Simulation summary

With LAK with a full core hole on r2SCAN geometries, we obtain for an O atom (neighbours Zn at 1.91 Å (which has 4 O), Zn at 1.94 Å (4 O), Zn at 1.96 Å (4 O), Ga at 2.05 Å (4 O)) in amorphous Ga-Zn mixed oxide with a molar Ga-to-Zn ratio of 1:2 (quenched structure 7, no defects, broadening of 1 eV, energy axis shifted so the ZnO peak matches experiment) (remark: such values missed their lab check; a learned potential made the glass) an onset of the O K-edge absorption (where the cross-section reaches 0.25 Mb) of 532.50 eV, a centroid of the O K-edge absorption (over 528 to 548 eV) of 538.59 eV, a peak energy of the O K-edge absorption (1st of 2 peaks) of 534.7 eV and a peak energy of the O K-edge absorption (2nd of 2 peaks) of 543.0 eV.

With DFT-PBEsol, we obtain for Ti substituting for Sc at the coincidence interface of Al3Sc(111) with Ta-terminated WC-type TaN(0001) (one solute per 0.87 nm² of interface, lattice-matched at 1:4 surface cells with a 0° twist, mismatch strain of -1.6% and -1.6% taken up by TaN) (remark: not checked against measurements; an idealized interface, with no sites tried inside the TaN) a segregation energy from a substitutional site in bulk Al3Sc (negative if bound) (most stable site) of -0.34 eV.

With r2SCAN on HSE06 geometries, we obtain for the Ta-La pair (TaHf–LaHf) in HfZrO4 in Pc (spin-1/2 center of approximate C1 symmetry in the -1 charge state, polar o-phase, Hf and Zr ordered on alternate (001) planes) a net spin on all the Hf atoms of 0.01 electrons, a net spin on all the La atoms of 0.01 electrons, a net spin on all the O atoms of 0.24 electrons, a net spin on all the Ta atoms of 0.63 electrons and a net spin on all the Zr atoms of 0.12 electrons.

With DD-r2SCAN, we obtain for the B-Al pair (BSi–AlSi) in Si2N2O in Cmc21 (energetically preferred configuration in each charge state) (remark: the supercell may bias an open shell's anisotropy; not checked against measurements) a slope of the formation energy with tensile biaxial strain in the (001) plane (charge 0) of 55 meV/% and a slope of the formation energy with tensile strain under uniaxial stress along [100] (charge 0) of 21 meV/%.

Calculations on interstitial H in amorphous In-Ti oxide (In:Ti = 5:1) (155-atom sample no. 3) with r2SCAN + transition-state theory (remark: a learned potential made the glass; not checked against measurements) yield a ratio of the proton's diffusivity to the deuteron's (at 100 °C) of 3.5, a ratio of the proton's diffusivity to the deuteron's (at 200 °C) of 2.3, a ratio of the proton's diffusivity to the deuteron's (at 300 °C) of 1.8 and a ratio of the proton's diffusivity to the deuteron's (at 400 °C) of 1.6.

Calculations on the reactant complex (RC) of the protolysis Sn(CH3O)2(CH3)2(g) + CH3OH(g) → Sn(CH3O)3(CH3)(g) + CH4(g) (spin multiplicity 1) with PBE0-D3(BJ)//ωB97X-D3(BJ) (remark: not checked against measurements) yield an enthalpy at 298 K relative to the separated reactants of -36.2 kJ/mol.

Calculations on the aqueous oxidation of the Si-Ge bond of SiF3-Ge(SiH3)3 (a cluster model of SiGe) by peracetic acid (3 further explicit waters, etchant at 1 mol/L, an alternative to the lowest path found, multistep oxidation) with LC-ωPBE-D3(BJ)/SMD//B3LYP-D4 (remark: this method missed its lab check; ωB97M-V's barriers for Ge and SiGe are far above those from measured etch rates) yield a Gibbs energy barrier at 25 °C (largest rise from the reactants or any minimum reached first) of 64.9 kJ/mol.

Calculations on Ta on Zr's site in monoclinic ZrO2 in P21/c (net spin 0 μB at charge +1 and 1 μB at charge 0) with HISS yield a mass-weighted displacement ΔQ between the charge states (+1/0) of 1.21 amu^½ Å and a largest displacement of an atom between the charge states (+1/0) of 0.11 Å.